Calculated properties

r²SCAN gives KSr₂NbO₅ (space group Immm, #71) an enthalpy of formation of -2.91 eV per atom.

r²SCAN predicts that Mn₂AuN (space group P2₁/m, #11) has a cell volume per atom of 13.0 Å3/atom.

r²SCAN gives Sr2MoO5 (space group C2/m) an electron DOS effective mass of 7.0 mₑ, a N_c at 300 K of 4.6e+20 per cm³, an energy of the next conduction band above the lowest one of 0.00 eV, an effective hole mass of 4.0 mₑ, a density of states effective mass of holes of 6.5 mₑ and an effective density of states in the valence band at 300 K of 4.1e+20 per cm³.

r²SCAN predicts that TiTa₂Nb₆ (space group C2/m, #12) has an average atomic basin volume of titanium from Bader analysis of 11.8 Å^3, an average atomic basin volume of tantalum from Bader analysis of 20.1 Å^3 and an average atomic basin volume of niobium from Bader analysis of 18.2 Å^3.

r²SCAN gives Au6ZnSn2 (space group Cmmm) an Au–Zn nearest-neighbor distance of 2.56 Å and an Au–Sn nearest-neighbor distance of 2.90 Å.

r2SCAN+rVV10 predicts that Ba₃SrAs₂N (space group Immm, #71) has a zz component of the Sr electric-field-gradient tensor in its principal axis system of -15.1 ×10²¹ V/m², a strontium electric field gradient (EFG) asymmetry parameter of 0.16, a magnitude of C_Q(Sr) of 112 MHz, a highest ν_NQR(Sr) of 18.6 MHz, a zz component of the As electric-field-gradient tensor in its principal axis system of -2.89 ×10²¹ V/m² and an arsenic electric field gradient (EFG) asymmetry parameter of 0.01.

r²SCAN gives In₄Ga₅Sn (space group P4/nmm, #129) an average QTAIM charge of In of 0.11 e, an average QTAIM charge of Ga of -0.12 e and an average QTAIM charge of Sn of 0.18 e.

r2SCAN+rVV10 gives Sc2Te3 (space group P21/m) a stiffness matrix element C11 of 64.2 GPa, a stiffness matrix element C12 of 20.6 GPa, a stiffness matrix element C13 of 24.0 GPa, a stiffness matrix element C22 of 79.8 GPa, a stiffness matrix element C23 of 22.1 GPa and a stiffness matrix element C33 of 70.5 GPa.